Computed values

transition-state theory on optB88-vdW//r²SCAN+rVV10 predicts that the reaction C3H9OSi* + H* → C3H10OSi at a full inhibitor layer of (dimethylamino)trimethylsilane (bound by SiMe3(NMe2) + H* → SiC3H9* + C2H7N; 2.8 per nm²) on non-crystalline SiO2 with 4.1 surface OH groups per square nanometer (supercell area of 1.45 nm²) (remark: r2SCAN+rVV10 missed its lab check on layers' densities and losses; a lower path may exist; an unconfirmed saddle; one patch of a glass that a learned potential made; the loss may only thin the layer; the slab has a lower form; with estimated vibrations) has a log10(r_net / s⁻¹) per site at 150 °C, competing reactions neglected of -6.0, a log10(r_net / s⁻¹) per site at 250 °C, competing reactions neglected of -1.5, a log10(r_net / s⁻¹) per site at 350 °C, competing reactions neglected of 1.2 and a log10(r_net / s⁻¹) per site at 450 °C, competing reactions neglected of 3.0.